Computed values

compound  space group  case  functional  remark  ²⁹Si isotropic hf coupling (A_xx + A_yy + A_zz)/3 [MHz]  ²⁹Si dipolar hyperfine coupling T (A∥ = a_iso + 2T) [MHz]
diamond cubic Si  Fd-3m  S on Si's site next to Zn on Si's site, charge +1, spin 1/2, about Cs symmetry, nucleus: Si with 3 Si at 2.33 to 2.35 Å and 1 Zn at 2.34 Å, 3.97 Å from the atom with the most spin  PBEsol on HSE06 geometries  probably depends on the cell's size; rough, as it's sensitive to the k-mesh; the isotropic part lacks core polarization  5.23  -1.34
4H-SiC  P63mc  Be on Si's site next to S on C's site, 4H polytype, charge +1, spin 1/2, on the hexagonal site of Si and the quasi-cubic site of C, about C1 symmetry, nucleus: Si with 4 C at 1.87 to 1.90 Å, 1.87 Å from the atom with the most spin  DD-PBE0 on HSE06 geometries  the isotropic part lacks core polarization  22.5  -1.48